Task: estimate the HSE06 on r²SCAN geometries result for an In atom (neighbours O at 2.02, 2.02, 2.10 and 2.21 Å; H at 2.12 Å; nearest metal Zn at 2.93 Å; 2.12 Å from the defect) at an O vacancy holding two H (charge +1; as two H on metals; the missing O was bonded to 2 In, 1 Ga and 1 Zn; nearest metals In at 2.1 Å, Zn at 2.2 Å, Ga at 2.3 Å, In at 2.7 Å and Zn at 3.1 Å) in amorphous InGaZnO4 (remark: a learned potential made the glass; the structure isn't a minimum in HSE06; this form is never the stable one in HSE06).
Answer: l = 0 component of the spin population in the atom's PAW augmentation sphere -0.006 electrons, p spin population ρ<sub>p</sub> inside the atom's PAW sphere -0.003 electrons and on-site d spin population (PAW sphere) 0.007 electrons